Compound; Symmetry; Case; Method; Remark; Result
gaseous ZnMe2(PH3); -; name: dimethyl(phosphine)zinc; ωB97M-V//ωB97X-D3(BJ); not checked against measurements; "IP_vert 9.05 eV; adiabatic ionization energy (AIE) 8.04 eV"
rutile tin dioxide; -; In–vacancy complex (In_Sn–Vac_O), charge state +1; DFT-r2SCAN; such values missed their lab check, which had only other elements; "initial-state Sn 3d core-level binding energy shift relative to the pristine crystal for an atom 2.7 Å from the defect center 0.84 eV; initial-state Sn 3d core-level binding energy shift relative to the pristine crystal for an atom 3.2 Å from the defect center 0.88 eV; initial-state Sn 3d core-level binding energy shift relative to the pristine crystal for an atom 4.0 Å from the defect center -0.02 eV"
a-SiO2, surface OH number density = 4.1 per nm²; -; etch step (*O)3Si(OH) + HF(g) → (*O)2SiF(OH) + *OH (HF breaking the Si-O back bond, with a neighbouring group of the surface as the proton's relay), at one SiO₄ unit with initial-state Si–O distances of 1.60, 1.63, 1.64 and 1.64 Å, lateral cell area 1.45 nm²; ωB97M-V//r2SCAN+rVV10; "r2SCAN+rVV10 missed its lab check on barriers; a higher saddle may lie on the way; a lower path may exist; one patch of a glass that a learned potential made; one site of one small amorphous model; the saddle covers only a later part of the step; the surface is metastable, as it has a lower form"; "activation energy from the adsorbed state 2.41 eV; transition state energy with respect to the separated reactants 1.82 eV"
the gas-phase reaction Nb(NMe2)5 → Nb(NMe2)4 + NMe2; -; -; a collision-limit estimate on r2SCAN-D4//PBE0-D3(BJ); not checked against measurements; "log10(k∞,max/s⁻¹) at 200 °C -2.7; log10(k∞,max/s⁻¹) at 300 °C 1.3; log10(k∞,max/s⁻¹) at 400 °C 4.0"
free-standing (111) slab of monoclinic (P21/c) ZrO2 with 5 cation layers; -; 1 HF(ads) per side per cell, cell area 49 Å²; r2SCAN+rVV10; not checked against measurements; "γ_surf (mean of both faces, relative to the crystal and free HF at 0 K) 0.83 J/m^2; formation energy relative to monoclinic P21/c bulk and gas-phase HF at 0 K 255.1 meV per cation; total-energy change on adsorption per HF added to the pristine slab (negative if stabilizing) -2.273 eV"
clean CoSi2(111) surface with Si–Co–Si trilayer termination; -; Cl atom (bonded to Si and Co of the surface) of reacted ZrCl4 (split into Cl3Zr (on Co and Si) and Cl (on Co and Si)), adsorbate coverage of 0.91 per nm²; PBEsol ΔSCF on r2SCAN+rVV10 geometries; "not checked against measurements; other products may be lower"; BE(Cl 2p3/2) + Φ(adsorbate-free surface) − BE(Cl 2p3/2, Cl bonded to Zr in ZrCl4 gas) -1.90 eV
ordered Sc0.125Al0.875N; Cm, no. 8; Sc-site Si (Si_Sc), ordered phase of the alloy, optimal growth conditions for incorporation, chemical potentials of 0 eV (Si) and -2.13 eV (Sc) relative to their elemental references; r2SCAN with HSE06 band edges; "the host itself is unstable; the chemical potentials are unsure; not checked against measurements"; "defect formation energy ΔHD,q (q = +1, EF = EV) -4.80 eV; defect formation energy ΔHD,q (q = -1, EF = EV) 6.40 eV; defect formation enthalpy with the Fermi energy at midgap -2.13 eV"
additional molybdenum atom in the amorphous AlN matrix; -; EF = (E_VBM + E_CBM)/2; DFT-r2SCAN; "not checked against measurements; a learned potential made the glass"; minimum-energy charge state q 1 e
clean RuAl(110); -; "surface Ru atom (bonded to 6 Al and 4 Ru, and to 2 Cl of the adsorbate; 0.1 Å above the adsorbate-free surface's top heavy atom) beside reacted PCl3 (split into P (on Al and Ru) and 3 × Cl (on Al and Ru)), adsorbate coverage of 1.00 per nm²"; PBEsol ΔSCF on r2SCAN+rVV10 geometries; "its lab check passed, but had no case like this; other products may be lower"; binding energy offset of the ruthenium 3d5/2 photoemission peak from the substrate's own peak 0.09 eV
amorphous In-Ga oxide (In:Ga = 3:1); -; O atom (bonded to 3 In and 1 Ga at 1.83 to 2.38 Å), defect-free, quenched sample 2; HSE06 on r2SCAN geometries; "such values missed their lab check; a learned potential made the glass"; ¹⁷O quadrupolar coupling constant C_Q -2.71 MHz
ferroelectric LiNbO3; R3c; interstitial Ti, with the pure elements as reservoirs; DFT-HSE06; "a lower state may be missing; the guest may have taken a host atom's site; a hybrid suits this metal reservoir poorly; not checked against measurements"; "defect formation enthalpy with the Fermi energy at midgap -6.60 eV; favored charge state for the Fermi level at the gap center 4 e; defect formation energy ΔHD,q (q = +4, EF = EV) -17.06 eV; defect formation energy ΔHD,q (q = +3, EF = EV) -13.43 eV"
Mn on the Ni site at the Σ3 (111)[1-10] symmetric tilt grain boundary of CsCl-type NiAl; -; segregant areal density 1.76 nm^-2; RPBE; not checked against measurements; segregation energy at the most favourable site relative to the corresponding bulk NiAl site, negative if bound -0.30 eV
the reaction HCOOH* → HCOO* + H* on Mo(110) precovered with 7.1 F per nm²; -; 1.12 nm² cell; harmonic transition-state theory on optB88-vdW//rev-vdW-DF2; "the same calculation in rev-vdW-DF2 missed its lab check on clean surfaces' barriers; the layer rearranges into a higher form than its reference, and a lower one may exist; further bonds break past the saddle"; "log10 k_fwd (s⁻¹) at 200 °C 6.7; log10 k_fwd (s⁻¹) at 300 °C 7.9; log10 k_fwd (s⁻¹) at 400 °C 8.7; log₁₀(k_−1/s⁻¹), reverse step, per site with θ = 1 for each reacting adsorbate, T = 300 °C 0.4"
insertion reaction SiBr4 + SiH2 → SiH2BrSiBr3 in the gas phase; -; -; ωB97X-D3(BJ); -; "product Si-Br distance for the bond that was broken 3.62 angstrom; Mayer bond index for the cleaved Si-Br bond in the product 0.03; Si-Si distance (new bond in the product) 2.31 Å; Si-Si Mayer bond order (new bond in the product) 0.92; newly formed Si–Br bond distance in the product 2.21 angstrom; Mayer bond order between the newly bonded Si and Br atoms in the product 1.14"
gaseous BH2(NH2); -; name: aminoborane; PBE0-D3(BJ)//ωB97X-D3(BJ); not checked against measurements; adiabatic ionization energy (AIE) 10.30 eV
isolated neutral As–Tc diatomic system; -; lowest state identified, spin-unrestricted SCF; scalar-relativistic MP2; unlike r2SCAN's; "2M_S at R = 0.5 Å 0.00; 2M_S at R = 1.3 Å 0.00; 2M_S at R = 1.4 Å 0.00; 2M_S at R = 1.5 Å 0.00; 2M_S at R = 1.8 Å 0.00; 2M_S at R = 2 Å 0.00"
isolated neutral Sr–Lu diatomic system; -; lowest-energy state found, zero impact parameter, as a function of c.m. collision energy; scalar-relativistic MP2; "not checked against measurements; less sure, as one determinant describes the pair poorly"; "minimum interatomic separation R_min in a collision at 1 eV 2.793 angstrom; minimum interatomic separation R_min in a collision at 3 eV 2.293 angstrom; minimum interatomic separation R_min in a collision at 3000 eV 0.508 angstrom"
CH3NH2(ads) on Al3Ta(110) with Al termination; -; -; rev-vdW-DF2; -; "minimum adsorbate–surface N–Al distance 2.08 angstrom; C–H bond length in the adsorbate 1.10 angstrom; C–N bond length in the adsorbate 1.49 angstrom; N–H bond length in the adsorbate 1.03 angstrom"
Ti4 cluster on Al(111); -; lowest-energy flat-lying configuration; r2SCAN+rVV10; -; "closest Ti···Ti contact within the cluster 2.59 angstrom; distance to the nearest surface Al atom 2.57 angstrom; ms of the cluster (Hirshfeld, net) 0.1 μB; energy to detach the cluster from the support with its shape held frozen (positive if bound) 9.62 eV"
HF-induced Ge-H cleavage in Ge(GeH3)2(OH)-H (Ge cluster model, aqueous); -; explicit solvation by 3 extra waters, 1 molar etchant, direct channel, not via an adduct; PBE0-D3(BJ)/SMD//B3LYP-D4; "this method missed its lab check; ωB97M-V's barriers for Ge and SiGe are far above those from measured etch rates"; "Δ‡G at 25 °C (greatest increase from the reactants or any preceding local minimum) 117.2 kJ/mol; log10 of the Eyring rate constant per bond (s⁻¹) at 25 °C and 1 M etchant -7.7"
isolated neutral Nb–Ir diatomic system; -; lowest-energy state found, with respect to the isolated atoms; scalar-relativistic MP2; "not checked against measurements; lacks spin-orbit coupling, which matters here"; "interaction energy at a separation of 1.1 Å 135.5 eV; interaction energy at a separation of 1.2 Å 79.36 eV; interaction energy at a separation of 1.3 Å 44.99 eV; interaction energy at a separation of 1.4 Å 23.47 eV"
isolated neutral W–Os diatomic system; -; lowest-energy state found, zero impact parameter, as a function of c.m. collision energy; scalar-relativistic r2SCAN; not checked against measurements; "minimum interatomic separation R_min in a collision at 300 eV 0.984 angstrom; minimum interatomic separation R_min in a collision at 1000 eV 0.761 angstrom; minimum interatomic separation R_min in a collision at 3000 eV 0.580 angstrom"
amorphous indium gallium zinc oxide with an atomic ratio of In:Ga:Zn = 3:1:2; -; O atom (bonded to 1 In, 1 Ga and 1 Zn at 1.86 to 2.20 Å), melt-quench model no. 4, without defects; LAK on r2SCAN geometries; "such values missed their lab check; a learned potential made the glass"; ¹⁷O quadrupolar coupling constant C_Q 5.01 MHz
gas-phase dissociative electron attachment e⁻ + ZrF2(NMe2)2 → ZrF(NMe2)2 + F⁻; -; -; ωB97M-V//ωB97X-D3(BJ); not checked against measurements; thermochemical reaction threshold ΔE(0 K) 3.40 eV